Q: What does LDA on r2SCAN+rVV10 geometries give for a substrate-free Hf0.5Zr0.5O2 film with a thickness of 6 cation layers, cut parallel to the (100) plane of the polar Pca21 crystal (spontaneous polarization along c, Hf/Zr/Hf/Zr plane sequence, top and bottom surfaces each with 2 NH3 added per 26 Å²) (remark: not checked against measurements; the bare film is only metastable)?
A: The adsorption energy per NH3 relative to the bare film (negative if favorable) is -1.268 eV.